Compound & Symmetry & Functional & ΔE$_{f}$ [eV atom⁻¹] \\
\hline
Rb$_{3}$NaW$_{2}$O$_{8}$ (rubidium sodium tungsten oxide) & P$\bar{3}$m1, trigonal & r²SCAN & -2.36 \\
LiCo2Si2 & I4/mmm & r²SCAN & -0.27 \\
intermetallic Cs$_{2}$Ba$_{5}$Au$_{10}$Sn$_{2}$ & R$\bar{3}$m, rhombohedral & PBE & -0.64 \\
TlBO$_{3}$ & P6$_{3}$22, hexagonal & r2SCAN+rVV10 & -1.71 \\
CaAu & Cmcm & PBE & -0.81 \\
delafossite EuCuO$_{2}$ & - & r²SCAN & -2.17 \\
intermetallic CsLaPt$_{4}$ & R$\bar{3}$m, rhombohedral & r2SCAN+rVV10 & -0.67 \\
Ti$_{2}$HgN (titanium mercury nitride) & P6$_{3}$/mmc, hexagonal & r²SCAN & -1.14 \\
Pb$_{3}$BiO$_{4}$I & Cmcm, orthorhombic & HSE06+D3 & -1.09 \\
TlBiCl$_{6}$ (thallium bismuth chloride) & P312, trigonal & optB86b-vdW & -0.99 \\
Rb$_{3}$TlNb$_{4}$N$_{8}$ (rubidium thallium niobium nitride) & P2$_{1}$2$_{1}$2$_{1}$, orthorhombic & r²SCAN & -0.90 \\
Y$_{5}$Si$_{3}$ (yttrium silicide) & P6$_{3}$/mcm, hexagonal & r²SCAN & -0.78 \\